DFT results

orthorhombic In3P2As (space group Imm2) was studied in r2SCAN, where its hole mass (harmonic mean over directions) equals 0.130 m_e.
Within BEEF-vdW, tetragonal BaCuSn3 (space group I4mm) is found to have a formation energy of -0.39 eV/atom.
thortveitite-type cadmium pyrovanadate was studied in G0W0+BSE, where its binding energy of the lowest direct exciton equals 1.349 eV, its energy of the lowest bright exciton equals 3.233 eV and its refractive index at 589 nm with excitons equals 2.124.
NbWSi2C4 (space group P3m1) was studied in r2SCAN+SOC, where its volume equals 11.8 Å³/atom.